Simulation summary

According to WC, YInSc2N4 (Pmm2) (remark: doubtful: it includes the strain energy of another functional's geometry) has a mixing enthalpy with respect to Pmmn YScN2 and Pmmn InScN2 of 7.462 meV atom⁻¹.